DFT results

## Sr2PI2 (space group C2/m)
r²SCAN+rVV10 results
net spin moment: 0.00 μB/atom